DFT results

r2SCAN ΔSCF on r2SCAN+rVV10 geometries run on HfO₂(1̄11) (monoclinic, clean surface), C atom (bonded to 3 H and Al; C-Al 1.96 Å) of intact adsorbed AlMe3, at a coverage of 0.76/nm² (remark: its lab check passed, but had no case like this) finished: core-level C 1s binding energy (from the vacuum level of the adsorbate-free surface, calibrated to one measured line) = 288.00 eV